First-principles data

We ran r2SCAN on HSE06 geometries on a defect pair of the hydrogen interstitial and the fluorine interstitial in bixbyite In2O3 (charge +1, spin 1/2, about C1 symmetry, nucleus: In with 5 O at 2.10 to 2.21 Å and 1 F at 2.14 Å, 4.38 Å from the atom with the most spin) (remark: the defect's images may have set the spin's place) and found that its ¹¹⁵In nuclear quadrupole coupling constant is 223 MHz and its net spin within the atom's Voronoi cell is 0.001 electrons.

When interstitial H near the SiO2/Si0.75Ge0.25(001) interface, with Si0.75Ge0.25 strained to match Si (5.4 Å into the amorphous SiO2 from interface 1, bonded to 1 O at charge +1, bonded to 1 Si at charge -1) is calculated with HISS (remark: one site in one model; a metastable level in HSE06; the same calculation in HSE06 missed its lab check), the E(+1/0) − E_V, with E_V of Si0.75Ge0.25 is 0.96 eV.

When the reaction Pt(CH3)2(cod)* → Pt(CH3)2* + cod* on Si-terminated PtSi(011) (axes b < a < c) (cod: 1,5-cyclooctadiene) is calculated with r2SCAN+rVV10//rev-vdW-DF2 (remark: this method puts whole depositions too far uphill; a pose with a barely broken bond is lower), the ΔE_rxn (species adsorbed separately) is -1.00 eV.

We ran r2SCAN-D4/SMD//B3LYP-D4 on the aqueous cleavage of the Si-O bond of Si(NH2)(OH)2-OSiH3 (a cluster model of silicon oxynitride) by H3PO4 (3 further explicit waters, etchant at 1 mol/L, associative path) (remark: this method missed its lab check) and found that its relative Gibbs energy of the pre-reactive complex (25 °C, separated reactants as zero) is -12.9 kJ/mol, its G(first intermediate, adduct) − G(separated reactants) at 25 °C is -40.7 kJ/mol, its free energy of intermediate 2 (an adduct) with respect to the isolated reactants at 25 °C is 13.2 kJ/mol, its ΔG(TS3, Si–O cleavage) vs. separated reactants at 25 °C is 24.5 kJ/mol and its free energy of the product complex with respect to the isolated reactants at 25 °C is 5.2 kJ/mol.

When Al(C2H5)2* + TaF5* -> Al(C2H5)2F* + TaF4* on Al-terminated Al3Ta (110) is calculated with r2SCAN+rVV10//rev-vdW-DF2 (remark: the same calculation in rev-vdW-DF2 missed its lab check; the top lies below the separated reactants or products), the activation energy E_a (reference: reactants adsorbed separately) is -0.09 eV.

We ran PBE0-D3(BJ)/SMD//B3LYP-D4 on the aqueous cleavage of the Si-O bond of Si(C2H5)(OH)2-OSiH3 (a cluster model of a low-k film or a silane's monolayer) by HF (3 further explicit waters, etchant at 1 mol/L, associative path) (remark: this method missed its lab check) and found that its relative Gibbs energy of the pre-reactive complex (25 °C, separated reactants as zero) is 15.9 kJ/mol, its G(first intermediate, adduct) − G(separated reactants) at 25 °C is 69.1 kJ/mol, its free energy of intermediate 2 (an adduct) with respect to the isolated reactants at 25 °C is 52.4 kJ/mol and its free energy of the product complex with respect to the isolated reactants at 25 °C is 9.6 kJ/mol.

When the S monovacancy in 4% biaxially tensile-strained freestanding single-layer 2H-WS2 is calculated with r2SCAN+rVV10 (remark: not checked against measurements), the neutral defect formation energy (α-sulfur reference) is 3.73 eV, the neutral defect formation energy (W-rich) is 2.53 eV and the neutral defect formation energy (S-rich) is 3.73 eV.

When the dissociation of gas-phase Si(O)HBr⁺ into SiOBr⁺ and H is calculated with ωB97M-V//ωB97X-D3(BJ) (remark: not checked against measurements; the ion is at best metastable), the dissociation energy at 0 K is 2.07 eV.

We ran ωB97M-V//ωB97X-D3(BJ) on the gas-phase dissociative electron attachment e⁻ + nPrSH → nPr⁻ + SH (parent molecule: 1-propanethiol) (remark: not checked against measurements) and found that its thermochemical onset at 0 K is 3.23 eV.

We ran optB88-vdW//r2SCAN+rVV10 on the reaction [C2H3O2]* + WCl5 → Cl* + [C2H3O2]WCl4 at a full inhibitor layer of acetic acid (bound by AcOH + NH2* → C2H3O2* + NH3; 4.3 per nm²) on amorphous Si3N4 with surface densities of 4.3 NH2 and 4.3 NH per nm² (1.16 nm² cell) (remark: not checked against measurements; its edge-sharing tetrahedra may be unusually reactive; one patch of a glass that a learned potential made; the slab has a lower form) and found that its transition-state energy referenced to the reactants at infinite separation is 0.12 eV, its reaction barrier from the adsorbed state is 1.18 eV and its reaction energy between isolated reactants and isolated products is -0.06 eV.

We ran DFT (PBEsol) on Y in place of Hf in a stack of (010) monoclinic HfO2 between (001) TiN electrodes (2.8 Å from the electrode's outer plane at interface 1, at a site bonded to 7 O, 9.4×10¹³ per cm²) (remark: one site in one model; only its sign was checked against measurements) and found that its electron injection barrier shift (positive = EWF increase) is 0.21 eV.

When solid W(iPr-amd)(C5Me5)(NtBu) (molecular crystal, space group Pnma, 4 formula units per primitive cell) is calculated with rev-vdW-DF2, the average length of the W–N bonds is 2.028 angstrom, the average length of the W–C bonds is 2.356 angstrom, the intermolecular d_min(H···H) is 2.00 angstrom, the intermolecular d_min(C···C) is 3.26 angstrom and the shortest intermolecular d(C···H) is 2.76 angstrom.

We ran ωB97M-V//r2SCAN+rVV10 on O3(ads) on freestanding ML-MoS2 (coverage 0.72 per nm², reacted: split into O (on S) and O2 (unbound), 1 O-O bond opened) (remark: not checked against measurements; other products may be lower) and found that its reactive adsorption energy relative to the gas-phase molecule (negative = exothermic) is -2.48 eV.

We ran r2SCAN+rVV10 on a freestanding (110)-oriented tetragonal HfO2 (P42/nmc) thin film with a thickness of 6 cation layers (indexed on a 3.6 × 3.6 × 5.2 Å cell, with 2 H2O taken up on each face per 26 Å² cell) (remark: not checked against measurements; it may have no barrier to the lower form; sensitive to the arrangement of H; only metastable; the k-mesh can miss a band edge) and found that its χ (bulk CBM, two-surface average) is 0.78 eV.

When the gas-phase dissociative electron attachment e⁻ + SbBr2 → SbBr + Br⁻ is calculated with B2GP-PLYP-D3(BJ)//ωB97X-D3(BJ) (remark: not checked against measurements), the thermochemical onset at 0 K is -0.58 eV.

We ran CCSD(T)//ωB97X-D3(BJ) on the gas-phase dissociation TaOCl2 → TaOCl + Cl (remark: not checked against measurements; a ground state's spin is unsure; lacks the spin-orbit correction) and found that its dissociation energy at 0 K is 5.34 eV.

When the reaction Si-F + HCl → Si-Cl + HF of one molecule with one Si-F bond in fluorosilicate glass (SiOF) with 7% F (modelled as Si36F8O68) (at one 1.58 Å bond picked as typical, with the attacked Si bonded to F at 1.58, O at 1.60, O at 1.60 and O at 1.62 Å, and the leaving F to 1 Si) is calculated with PBE0-D3(BJ) on r2SCAN+rVV10 geometries (remark: the same calculation in r2SCAN+rVV10 missed its lab check on reaction energies; the glass is a bond-switching model), the E(reacted glass) + E(gas-phase by-product) − E(pristine glass) − E(gas-phase reactant) is 0.53 eV.

When the etch step CH3Cl(g) → CH3 (on 1 O) + Cl (on 1 Sn) (CH3Cl breaking its C-Cl bond) on bare rutile SnO2(110) (1.29 nm² cell) is calculated with transition-state theory on RPBE//r2SCAN+rVV10 (remark: not checked against measurements; sensitive to the slab's thickness), the base-10 logarithm of the reaction rate in s⁻¹ per unoccupied site, starting from the gaseous reactant at 1 Torr and 250 °C is -10.9, the base-10 logarithm of the reaction rate in s⁻¹ per unoccupied site, starting from the gaseous reactant at 1 Torr and 600 °C is -5.8 and the log₁₀[k(25 °C)/s⁻¹] for reaction from the adsorbed complex is -10.9.

When gaseous WCl⁺ (quintet, cation of: tungsten monochloride) is calculated with ωB97X-D3(BJ), the W–Cl distance is 2.157 angstrom.

When the aqueous oxidation of the Ge-Si bond of Ge(SiH3)(OH)2-SiH3 (a cluster model of SiGe) by HO2⁻ (4 further explicit waters, etchant at 1 mol/L, multistep oxidation) is calculated with LC-ωPBE-D3(BJ)/SMD//B3LYP-D4 (remark: this method missed its lab check), the relative Gibbs energy of the pre-reactive complex (25 °C, separated reactants as zero) is 6.6 kJ/mol, the Gibbs free energy change at 25 °C from the separated reactants to transition state 1 (Si-O bond-forming step) is 21.6 kJ/mol, the relative Gibbs energy of the intermediate (bond unbroken, 25 °C, separated reactants = 0) is 15.2 kJ/mol, the Gibbs energy of the second transition state relative to the separated reactants (Ge-O forms, Ge-Si breaks, O-O breaks and H transfer, 25 °C) is 47.3 kJ/mol and the free energy of the product complex with respect to the isolated reactants at 25 °C is -453.4 kJ/mol.

When the reaction SiMe3(NMe2) → SiC5H15N(H)* (in which the surface's O-H bond parts, with what it took from the surface in brackets; SiMe3(NMe2) = (dimethylamino)trimethylsilane) on a-Ta2O5 (4.7 OH/nm²) (1.27 nm² cell, gas at 10 Pa) is calculated with transition-state theory on HSE06-D3(BJ)//r2SCAN+rVV10 (remark: r2SCAN+rVV10 missed its lab check on sticking probabilities; no saddle was found; one patch of a glass that a learned potential made; the product can fall back, so it assumes a further step that takes 1 s; the slab has a lower form), the log₁₀ of the net reaction rate per surface site (s⁻¹) at 150 °C, side reactions ignored is 2.7, the log₁₀ of the net reaction rate per surface site (s⁻¹) at 250 °C, side reactions ignored is -0.6, the log₁₀ of the net reaction rate per surface site (s⁻¹) at 350 °C, side reactions ignored is -2.8 and the log₁₀ of the net reaction rate per surface site (s⁻¹) at 450 °C, side reactions ignored is -4.4.

When the reaction [C6H4N3]H* + Hf(NMe2)4 → [C6H4N3]Hf(NMe2)3* + HNMe2 (Hf(NMe2)4 = tetrakis(dimethylamido)hafnium) at a full inhibitor layer of benzotriazole (bound by benzotriazole → C6H5N3*; 1.9 per nm²) on clean (0001) surface of ruthenium (1.57 nm² cell) is calculated with r2SCAN+rVV10, the q_Bader of the reacting H atom at the transition state is 0.47 e and the q_Bader of the reacting Hf atom at the transition state is 2.47 e.

When N(CH3)2 on the silicon-terminated (021) surface of C49-phase TiSi2 (lattice parameters a < c < b) is calculated with RPBE//rev-vdW-DF2 (remark: the same calculation in rev-vdW-DF2 missed its lab check), the formation energy relative to CH4(g), NH3(g) and H2(g) is 1.90 eV.

When HF at the H-terminated 4H-SiC(000-1) surface, one H atom per topmost C (coverage 1.02 per nm², intact) is calculated with ωB97M-V//r2SCAN+rVV10 (remark: not checked against measurements), the adsorption energy E_ads (negative = exothermic) is -0.17 eV.

When the chlorine–titanium neutral-atom pair in isolation (lowest electronic state found, classical scattering by the repulsive part of the potential, by centre-of-mass energy) is calculated with scalar-relativistic r2SCAN (remark: not checked against measurements), the transport cross section at 100 eV is 3.28 Å², the transport cross section at 300 eV is 1.93 Å², the transport cross section at 1000 eV is 0.915 Å² and the transport cross section at 3000 eV is 0.406 Å².

When the junction of two (111)-oriented face-centered cubic iridium crystals separated by 7 atomic planes of (110)-oriented body-centered cubic tantalum (listed from the bottom up, matched at 6:5:6 surface cells, strained by up to 0.9%, each crystal's close-packed rows turned from the last one's by 19° then 19°, the two leads twinned) is calculated with r2SCAN meta-GGA (remark: this method missed its lab check; an idealized interface), the W_ad (Ta/upper Ir) is 5.70 J m⁻².

We ran HSE06 hybrid DFT on a carbon atom occupying an oxygen lattice site in rock-salt MgO (charge +1, spin 3/2, about Oh symmetry) (remark: such values missed their lab check; not corrected for spin contamination; values under 150 MHz may be the supercell's) and found that its spin-spin contribution to the zero-field splitting D is -1 MHz and its magnitude of the transverse zero-field splitting from dipolar spin-spin coupling alone is 0.00 MHz.

We ran r2SCAN meta-GGA on an In atom (with a share of the trapped electrons; neighbours O at 2.15, 2.18, 2.21, 2.22 and 2.25 Å; nearest metal In at 2.89 Å; 2.55 Å from the defect) at interstitial H (charge -1; as a hydroxyl; nearest metals Zn at 2.3 Å, Zn at 2.5 Å, In at 2.5 Å, In at 2.8 Å and Ga at 3.0 Å) in amorphous In-Ga-Zn-O (In:Ga:Zn = 3:1:1) (remark: such values missed their lab check, which had only other elements; a learned potential made the glass; metals trap two of the electrons, and in HSE06 such forms are almost never as stable as charge +1; includes a lasting rearrangement of the glass) and found that its nuclear quadrupole interaction constant C_Q(¹¹⁵In) is 132 MHz and its electric field gradient asymmetry parameter is 0.76.

We ran r2SCAN on r2SCAN+rVV10 geometries on a Cl atom (in ClMoO2; bonded to Mo) of the adsorbed product of the step O-H* + MoO2Cl2 → O-MoO2Cl* + HCl on hydroxylated h-La2O3(0001) with 10.0 OH nm⁻² (coverage 0.83 per nm²) (remark: one of several forms of this termination; the surface is metastable, as it has a lower form; the product may have lower forms; a little less sure, as it converged slowly) and found that its Bader charge on Cl in the core-hole state, including the charge of the hole is 0.05 e and its adsorbate Bader electron gain in the core-hole state (overstates charge transfer) is 0.26.

We ran PBE0-D3(BJ) on r2SCAN+rVV10 geometries on the reaction Al-O + CH3OH → Al-OCH3 + H-O of one molecule with one Al-O bond in Al2O3 with an amorphous structure (at one 2.08 Å bond picked for a low transition state, with the attacked Al bonded to 5 O, and the leaving O to 3 Al at angles of 88° and 125° to the bond) (remark: not checked against measurements; a learned potential made the glass; other bonds change too; the search is unsure in glasses with a metal) and found that its pre-reactive complex energy relative to the separated reactants (free molecule and empty glass) is 0.98 eV.

We ran rev-vdW-DF2 on NH2NH adsorbed on Rh(111) already carrying 7.9 NH adsorbates per square nanometre (1.01 nm² cell) and found that its shortest N-Rh distance (adsorbate N, surface Rh) is 2.07 angstrom, its max. N-H bond length (adsorbate) is 1.03 angstrom and its nitrogen–nitrogen bond length in the adsorbate is 1.45 angstrom.

When a free-standing (001) film of 6 cation layers cut from monoclinic (P21/c) Hf0.5Zr0.5O2 (Hf and Zr in alternate planes, with 1 HF taken up on each face per 27 Å² cell) is calculated with r2SCAN+rVV10 (remark: not checked against measurements; sensitive to the arrangement of H), the vacuum-level difference ΔE_vac between the two sides (absolute value) is 0.11 eV and the IE shift vs. bare film (from bulk E_v, avg. of both faces) is 0.15 eV.